We ran LDA on Co3Pd (space group Imm2) (remark: doubtful: it includes the strain energy of another functional's geometry) and found that its energy of formation is 0.10 eV/atom.
When a free-standing 2D crystal of calcium chloride CaCl2 is calculated with r2SCAN+D3(BJ) (remark: doubtful: it includes the strain energy of another functional's geometry), the energy of formation is -2.72 eV/atom.
When Ni2SnBi (space group P-3m1) (4 + 4 superlattice) is calculated with optB88-vdW, the density of states within about 0.4 eV of the Fermi level is 0.557 states/eV per atom.
We ran r2SCAN on ordered GeS0.5Se0.5 (space group Pmc2_1) (remark: doubtful: it includes the strain energy of another functional's geometry) and found that its energy of formation is -0.21 eV/atom.
When a sheet of CdSc2Se4 is calculated with PBEsol, the ionization energy is 5.55 eV.
When In2Ga2Sb3As (space group Pm) (2 + 2 superlattice) is calculated with PBE, the volume is 31.6 Å³/atom.
When Ge2N2O (space group Cmc21) is calculated with RPBE, the mean electron mass is 0.31 m_e.
We ran SCAN on a free-standing 2D crystal of SbNbC2 (remark: doubtful) and found that its ionization energy is 6.02 eV.
When a free-standing 2D crystal of WSTe (two layers, parallel, S over Te) is calculated with PBE (remark: doubtful), the ionization energy is 3.06 eV.
We ran r2SCAN+rVV10 on the lanthanum manganese cobalt silicide La2MnCoSi2 (space group P-4m2) and found that its calculated band gap is 0.00 eV.
We ran WC on the barium strontium bismuth antimonide Ba3SrBiSb (space group Imm2) (1 + 1 superlattice) and found that its density of states within about 0.4 eV of the Fermi level is 0.533 states/eV per atom.
We ran rev-vdW-DF2 on a free-standing 2D crystal of vanadium telluride VTe2 (two layers, turned 180°, Te over a hollow) and found that its net moment is 0.30 μB/atom.
We ran SCAN on a free-standing 2D crystal of zirconium sulfide ZrS2 (two layers, parallel, S over Zr) and found that its electron affinity is 5.46 eV.
We ran PBE on HfGeSi4C6 (space group P3m1) (2 + 2 superlattice) and found that its hole mass (harmonic mean over directions) is 0.644 m_e.
When LiSbSe2 (space group Pmmn) is calculated with PBEsol, the calculated band gap is 0.22 eV.
We ran revPBE on a free-standing 2D crystal of VSSe (two layers, parallel, Se over V) and found that its net moment is 0.20 μB/atom.
We ran PBE0@PBE on a free-standing 2D crystal of tungsten oxide WO2 (two layers, turned 180°, O over W) and found that its electron affinity is 4.24 eV.
When a free-standing 2D crystal of BiSbSe2Te is calculated with PBE+D3(BJ), the energy of formation is -0.17 eV/atom.
When TiNbCo2Pt2Al2 (space group Pmmm) (2 + 2 superlattice) is calculated with PBEsol, the energy of formation is -0.55 eV/atom.
When intermetallic TaTiNb2Re4 (space group P2_1/m) (2 + 2 superlattice) is calculated with MACE-MPA-0 (machine-learned potential), the shear modulus (Hill average) is 114.3 GPa, the Young's modulus (Hill average) is 304.4 GPa, the Poisson's ratio (Hill average) is 0.332, the longitudinal speed of sound in a polycrystal is 5.494 km/s, the transverse speed of sound in a polycrystal is 2.758 km/s and the elastic Debye temperature is 365.4 K.
We ran LDA on a free-standing 2D crystal of CrPCl (two layers, parallel, P over Cl) and found that its net moment is 0.67 μB/atom.
We ran PET-OMAD-S (machine-learned potential) on Hg2MgZnSe2Te2 (space group Pmm2) (1 + 1 superlattice) and found that its shear modulus (Hill average) is 13.79 GPa and its Young's modulus (Hill average) is 37.59 GPa.
We ran MACE-MPA-0 (machine-learned potential) on the yttrium bismuth scandium oxide YBiSc2O6 (space group P-3m1) (1 + 1 superlattice) and found that its bulk modulus is 135 GPa.
When ZnHgSTe (space group P3m1) is calculated with LDA, the density is 6.867 g/cm³, the mean distance to the nearest neighbour is 2.426 Å, the lattice constant a is 4.175 Å, the lattice constant c is 6.816 Å and the mean distance from Zn to its 4 nearest neighbours is 2.508 Å.